Computed values

transition-state theory on optB88-vdW//r²SCAN+rVV10 gives the reaction Si-H* + MoOCl4 → Si-MoOCl3* + HCl on H-terminated Si(110) (one H per top-layer Si atom) (at a gas pressure of 10 Pa, in a 1.25 nm² simulation cell) (remark: r2SCAN+rVV10 missed its lab check on sticking probabilities; a lower path may exist; a spin crossing wasn't calculated; its electronic state is in doubt) a log10 k_r (reverse reaction, k_r in s⁻¹) at 250 °C of 9.5 and a decadic logarithm of the reaction probability per incident molecule at 250 °C of -9.8. transition-state theory on optB88-vdW//r²SCAN+rVV10 predicts that the reaction MoCl5 → MoCl4* + Cl* at a full inhibitor layer of phenylphosphonic acid (bound by PhPO3H2 → PC6H6O3* + ½ H2; 4.5 per nm²) on TiN(100) (clean surface) (at a gas pressure of 10 Pa, in a 1.78 nm² simulation cell) (remark: not checked against measurements; a product has no bond to the surface, and might desorb; each molecule is taken to wait as the bound ion; from a constrained structure, not a true saddle; the top may be a constrained point on the way into the layer; with estimated vibrations) has a log10 k_r (reverse reaction, k_r in s⁻¹) at 400 °C of 1.4. transition-state theory on r²SCAN+rVV10 predicts that the reaction MoCl5 → MoCl4* + Cl* at a full inhibitor layer of C6H6 (bound by C6H6 → C6H5* + ½ H2; 2.7 per nm²) on bare tungsten(110) (at a gas pressure of 10 Pa, in a 1.48 nm² simulation cell) (remark: not checked against measurements; each molecule is taken to wait as the bound ion; from a constrained structure, not a true saddle; the inhibitors move aside, over an unknown barrier; the rate leaves out the wait in a deeper state, so may be far too fast; the top may be a constrained point on the way into the layer; the top may be too high; with estimated vibrations) has a log10 k_r (reverse reaction, k_r in s⁻¹) at 400 °C of 2.9. transition-state theory on optB88-vdW//r²SCAN+rVV10 gives the reaction C3H9OSi* + H2 → C3H10OSi + H* at a full inhibitor layer of (dimethylamino)trimethylsilane (bound by SiMe3(NMe2) + H* → SiC3H9* + C2H7N; 2.8 per nm²) on wurtzite CoO(0001) with 5.7 bridging OH per nm² (a model of cobalt's native oxide) (1.40 nm² cell, gas at 10 Pa) (remark: r2SCAN+rVV10 missed its lab check on layers' densities and losses; this method nearly closes the oxide's gap) a log10 k_r (reverse reaction, k_r in s⁻¹) at 250 °C of 11.8, an Arrhenius activation energy for desorption of the gaseous product at 250 °C of 1.03 eV, a log10[k_des(product) (s⁻¹)] at 250 °C of 8.3 and a decadic logarithm of the reaction probability per incident molecule at 250 °C of -12.1. transition-state theory on optB88-vdW//r²SCAN+rVV10 gives the reaction Hf(NMe2)4 → C8H23HfN4* + H* (by C-H scission; Hf(NMe2)4 = tetrakis(dimethylamido)hafnium) at a full inhibitor layer of aniline (bound by aniline → C6H6N* + ½ H2; 3.3 per nm²), less one molecule per cell, on bare Ru(10-10) (0.92 nm² cell, gas at 10 Pa) (remark: not checked against measurements; its electronic state is in doubt; r2SCAN+rVV10's magnetism here may be an artefact; with estimated vibrations) a log10 k_r (reverse reaction, k_r in s⁻¹) at 250 °C of 6.6 and a decadic logarithm of the reaction probability per incident molecule at 250 °C of -5.1. transition-state theory on r²SCAN+rVV10 gives the reaction RuCp2 → C10H9Ru* + H* (by C-H scission; RuCp2 = bis(cyclopentadienyl)ruthenium) on adsorbate-free (010) face of NiSi (Miller indices referred to the Pnma cell with b shortest) (at a gas pressure of 10 Pa, in a 1.13 nm² simulation cell) (remark: this method missed its lab check on sticking probabilities; a higher saddle may lie on the way; crowded by its periodic images; the slab has a lower form; with estimated vibrations) a log10 k_r (reverse reaction, k_r in s⁻¹) at 250 °C of 3.9 and a decadic logarithm of the reaction probability per incident molecule at 250 °C of 0.0. transition-state theory on optB88-vdW//r²SCAN+rVV10 gives the reaction Ru(EtCp)* + H2 → RuH* + EtCpH on amorphous WO3 with 4.1 OH per nm² (a model of tungsten's native oxide), carrying the product of O-H* + Ru(EtCp)(NC4H4) → O-Ru(EtCp)* + pyrrole (1.46 nm² cell, gas at 10 Pa) (remark: not checked against measurements; a lower path may exist; one patch of a glass that a learned potential made; the reference surface relaxed to a lower form; with estimated vibrations) a log10 k_r (reverse reaction, k_r in s⁻¹) at 250 °C of 8.0. transition-state theory on r²SCAN+rVV10 predicts that the reaction Mn(iPr-amd)2 → C16H33MnN4* + H* (by C-H scission; Mn(iPr-amd)2 = bis(N,N'-diisopropylacetamidinato)manganese) on bare copper(111) (at a gas pressure of 10 Pa, in a 1.48 nm² simulation cell) (remark: this method missed its lab check on sticking probabilities; crowded by its periodic images; with estimated vibrations) has a log10 k_r (reverse reaction, k_r in s⁻¹) at 250 °C of 7.9 and a decadic logarithm of the reaction probability per incident molecule at 250 °C of 0.0.